Calculated properties

the gas-phase protolysis Ni(CH2CHCH2)2 + PH3 → Ni(CH2CHCH2)(PH2) + CH3CHCH2 was studied in PW6B95-D3(BJ)//ωB97X-D3(BJ) (remark: the same calculation in ωB97M-V missed its lab check on transition metals' reaction enthalpies), where its enthalpy change from reactants to products at 298 K equals 62.3 kJ/mol.
Within DFT-r2SCAN, Ti substituting for Sc at the coincidence interface of Al3Sc(111) with Ru(0001) (one solute atom per 0.87 nm², matched at 3:13 surface cells, rotated by 16.1°, Ru strained by 2.7% and 2.7%) (remark: not checked against measurements; an idealized interface, with no sites tried inside the Ru; the conductor would break within itself first) is found to have a free-surface segregation energy from a substitutional site in bulk Al3Sc (negative if bound), solute on the Al3Sc fracture surface of -0.24 eV.
An O atom (bonded to 2 In and 2 Zn; 3.52 Å from the defect) at an O vacancy with one H 4.4 Å away (charge -1; as H on metal; the missing O was bonded to 3 In; the metals nearest to the vacant site are In at 1.5 Å, In at 2.2 Å, Ga at 2.5 Å, In at 2.7 Å and In at 3.5 Å) in amorphous phase of In-Ga-Zn-O with 3:1:2 cation stoichiometry was studied in DFT-r2SCAN (remark: such values missed their lab check; a learned potential made the glass; it may ionize in a larger cell; metals trap two of the electrons, and in HSE06 such forms are almost never as stable as charge +1; includes a lasting rearrangement of the glass), where its ¹⁷O quadrupolar coupling constant C_Q equals 2.56 MHz and its EFG asymmetry parameter η equals 0.10.
Within r2SCAN-D4/SMD//B3LYP-D4 with 12 explicit outer waters, Ru(C2H4NO2)2(H2O)2+ + C2H4NO2- = Ru(C2H4NO2)3 + 2 H2O (in aqueous solution) (ligand, in any protonation state: glycinate) (remark: the same calculation in ωB97M-V/SMD missed its lab check; the method's mean absolute error on like measurements is 2.9 log units) is found to have a log K for binding at 25 °C of 8.0.
the reaction SiCl4* → SiCl3* + Cl* on Si-terminated PtSi(011) (axes b < a < c) precovered with 3.8 CH3 per nm² (supercell area of 1.58 nm²) was studied in rev-vdW-DF2 (remark: this method missed its lab check on clean surfaces' barriers; the saddle is mainly another motion than the bond's breaking), where its E_a from the adsorbed reactant equals 0.43 eV and its TS energy vs. gas-phase reactant equals 0.00 eV.
Within LC-ωPBE-D3(BJ)/SMD//B3LYP-D4, the reaction of Si(OH)3–NHBH2 (model compound for SiBN) with HF and the H3O⁺ ion that cleaves the Si–N linkage in water (associative route in 1 M pre-associated etchant with 3 extra explicit solvent waters) (remark: this method missed its lab check) is found to have a ΔG_RC relative to isolated reactants (T = 25 °C) of 20.9 kJ/mol.
Within rev-vdW-DF2, SiHI2 adsorbed on Si-terminated tetragonal WSi2(112) precovered with 5.6 I per nm² (1.24 nm² cell) (remark: this method missed its lab check on clean surfaces; the surface itself rearranges; the layer rearranges into a higher form than its reference, and a lower one may exist; the layer has a lower arrangement that the search missed; may include a further rebuilding of the surface) is found to have a reaction energy to form it from the gases HI, SiH4 and H2 of -1.30 eV.
A Cl atom (in Cl3Ti; bonded to Ti; one of 3 alike) of the adsorbed product of the step TiCl4 → TiCl3* + Cl* on pristine InP (110) facet (θ = 0.68 nm⁻²) was studied in HSE06 ΔSCF on r2SCAN+rVV10 geometries (remark: its lab check passed, but had no case like this; the product may have lower forms), where its Cl 2p3/2 binding energy (referenced to the vacuum level of the adsorbate-free surface, calibrated to one measured line) equals 204.50 eV.
Within DFT-r2SCAN, an O vacancy in amorphous In-Sn oxide (In:Sn = 5:1) (Fermi level at the conduction band minimum, against ½O2) (remark: a learned potential made the glass; not checked against measurements; some of its traps are shallow in r2SCAN, and may ionise in a larger cell; at some sites another trap is over 1 eV lower) is found to have a standard deviation of the site-dependent formation energy for the charge state q = 0 of 0.83 eV.
A C atom (bonded to O and 2 C, and to O of the surface) of intact adsorbed hexafluoroacetylacetone (enol) on clean (010) surface of β-Ga2O3 (θ = 0.73 nm⁻²) was studied in PBEsol ΔSCF on r2SCAN+rVV10 geometries (remark: not checked against measurements; the surface is metastable, as it has a lower form; at best metastable, as a reacted form is lower; a bond of the surface opens), where its C 1s core-level shift (CLS) with respect to the C atom of the free Hhfac molecule that is bonded to O and 2 C and lies 1.23, 1.43 and 1.54 Å from its heavy neighbours equals 0.10 eV.
Within DFT-r2SCAN, an In atom (bonded to 5 O; 2.84 Å from the defect) at an O vacancy (charge 0; the missing O was bonded to 3 In and 1 Zn; nearest metals Zn at 1.7 Å, In at 2.0 Å, In at 2.2 Å, In at 2.8 Å and Zn at 3.0 Å) in amorphous phase of In-Ga-Zn-O with 5:1:3 cation stoichiometry (remark: not checked against measurements; a learned potential made the glass; it may ionize in a larger cell; with the core hole its sign may differ) is found to have an In 1s BE shift (initial state only) vs. mean In BE of the defect-free film of 0.17 eV and an initial-state indium 1s core-electron binding energy minus that of the same atom without the defect of 0.10 eV.
the reaction (CH3)2NNH2* → N(CH3)2* + NH2* on Mo(110) precovered with 2.7 CH2CHCH2 per nm² (1.12 nm² cell) was studied in rev-vdW-DF2 (remark: this method missed its lab check on clean surfaces' barriers; the layer rearranges into a higher form than its reference, and a lower one may exist; any barrier to entering the layer is left out), where its TS energy vs. gas-phase reactant equals -0.62 eV.